Computed values

## interstitial H near the a-HfO<sub>2</sub>/a-SiO<sub>2</sub> interface, 0.5 Å into the amorphous SiO2 from interface 2, bonded to 1 O at charge +1, bonded to 1 Si at charge -1
HISS results
remark: one site in one model; a metastable level in HSE06; the H stays a proton, with its electrons on the stack's own atoms; the same calculation in HSE06 missed its lab check
defect level (+1/0) above E<sub>V</sub> of a-HfO<sub>2</sub>: 6.22 eV
defect level (0/-1) above E<sub>V</sub> of a-HfO<sub>2</sub>: 3.07 eV

## O vacancy near the amorphous HfO<sub>2</sub>/amorphous Al<sub>2</sub>O<sub>3</sub> interface, 1.9 Å into the amorphous Al2O3 from interface 2, at a site bonded to 3 Al + 1 Hf
HISS results
remark: one site in one model; a nearby site is lower; a lower state of another sort isn't counted; not converged with the cell's size; a lower structure may be missing; the same calculation in HSE06 missed its lab check
defect level (+2/0) above E<sub>V</sub> of a-HfO<sub>2</sub>: 4.37 eV